{"compound": "Ge6S3Se2Te", "space_group": "Cm", "method": "PBEsol", "heat of formation [eV atom⁻¹]": -0.22}
{"compound": "strontium hafnate", "space_group": "P4/mbm", "experiment": "SrHfO3 (Pnma): formation enthalpy -426.26 kcal/mol (298 K)", "method": "SevenNet-0 (machine-learned potential)", "heat of formation [eV atom⁻¹]": -3.42}
{"compound": "Ag4SbAs3Se4", "space_group": "Pm", "method": "r²SCAN", "heat of formation [eV atom⁻¹]": -0.10}
{"compound": "Cu3AgSb4S8", "space_group": "Pm", "method": "HSE06", "heat of formation [eV atom⁻¹]": -0.28}
{"compound": "Sc8C2N3", "space_group": "C2/m", "method": "r²SCAN", "heat of formation [eV atom⁻¹]": -1.30}
{"compound": "rock-salt lead telluride", "experiment": "formation enthalpy -70.3 kJ/mol", "method": "LDA", "remark": "doubtful: it includes the strain energy of another functional's geometry", "heat of formation [eV atom⁻¹]": -0.33}
{"compound": "GeCr2VSe6", "space_group": "R3", "method": "r²SCAN", "remark": "doubtful: it includes the strain energy of another functional's geometry", "heat of formation [eV atom⁻¹]": -0.64}
{"compound": "Pt4Ni3Ga", "space_group": "I4/mmm", "method": "r²SCAN", "remark": "doubtful", "heat of formation [eV atom⁻¹]": -0.29}
{"compound": "In3Ge (indium germanide)", "space_group": "I4/mmm", "method": "r²SCAN", "heat of formation [eV atom⁻¹]": 0.17}
{"compound": "FeBi2HfO6", "space_group": "P21/c", "method": "r²SCAN", "heat of formation [eV atom⁻¹]": -1.97}
{"compound": "TiMoSe4 (titanium molybdenum selenide)", "space_group": "Cm", "system": "isolated sheet, 1L nanosheet", "method": "LDA", "heat of formation [eV atom⁻¹]": -0.75}
{"compound": "Cu4ZnCdSi2S4Se4", "space_group": "P1", "method": "r²SCAN", "heat of formation [eV atom⁻¹]": -0.56}
{"compound": "Ca3InN3 (calcium indium nitride)", "space_group": "Cmcm", "method": "r2SCAN+rVV10", "remark": "doubtful: it includes the strain energy of another functional's geometry", "heat of formation [eV atom⁻¹]": -0.80}
{"compound": "Sr5Nb4O15 (strontium niobium oxide)", "space_group": "P-3m1", "method": "r²SCAN", "heat of formation [eV atom⁻¹]": -3.25}
{"compound": "YAgOSe", "space_group": "R-3m", "method": "r2SCAN+rVV10", "heat of formation [eV atom⁻¹]": -2.14}
{"compound": "ordered MgHfSb0.75As0.25", "space_group": "Amm2", "method": "PET-OMat-S (machine-learned potential)", "heat of formation [eV atom⁻¹]": -0.42}
{"compound": "Y8Zn2In", "space_group": "C2/m", "method": "PET-MAD-S 1.6 (machine-learned potential)", "heat of formation [eV atom⁻¹]": -0.25}
{"compound": "Mg6AgAl", "space_group": "I4/mmm", "method": "LDA", "remark": "doubtful: it includes the strain energy of another functional's geometry", "heat of formation [eV atom⁻¹]": -0.04}
{"compound": "AuAgIn4 intermetallic", "space_group": "P4/mmm", "method": "PBEsol", "heat of formation [eV atom⁻¹]": -0.14}
{"compound": "NbMoWPt2Si6", "space_group": "Cm", "method": "PET-OMAD-S (machine-learned potential)", "heat of formation [eV atom⁻¹]": -0.41}
{"compound": "Ca2CdSb2", "space_group": "Cmc21", "method": "r2SCAN+SOC", "remark": "doubtful: it includes the strain energy of another functional's geometry", "heat of formation [eV atom⁻¹]": -0.96}
{"compound": "CaBiSbO6", "space_group": "P312", "method": "MACE-MPA-0 (machine-learned potential)", "heat of formation [eV atom⁻¹]": -1.79}
{"compound": "Cd2SeTe", "space_group": "I-42d", "method": "HSE06", "heat of formation [eV atom⁻¹]": -0.66}
{"compound": "TaNb2Mo4W4 intermetallic", "space_group": "C2/m", "method": "HSE06", "remark": "doubtful: it includes the strain energy of another functional's geometry", "heat of formation [eV atom⁻¹]": -0.10}